Calculated properties

According to r2SCAN, a free-standing (110) nanofilm (thickness 0.67 nm) of W (Im-3m) (slab of 3 atomic layers, ordered Cl adlayer (7 atoms/nm²) on the top surface, 300 K, transport along [1-1-1]) (remark: not checked against measurements; the adsorbed atoms are so close that they probably repel and overlap) has a ballistic conductance per unit width for a Fermi level shift of -0.2 eV of 8.67 G₀/nm, a ballistic conductance per unit width for a Fermi level shift of -0.1 eV of 8.49 G₀/nm, a ballistic conductance per unit width for a Fermi level shift of +0.1 eV of 8.94 G₀/nm and a ballistic conductance per unit width for a Fermi level shift of +0.2 eV of 8.36 G₀/nm.